Calculated properties

ZrGe (zirconium germanide) in No. 225 was studied in PBEsol, where its elastic stiffness c44 equals 23.34 GPa, its VRH Poisson's ratio equals 0.318, its vL (polycrystal) equals 5.210 km s⁻¹, its aggregate shear-wave velocity VS equals 2.694 km s⁻¹ and its Debye temperature derived from elastic moduli equals 332.0 K.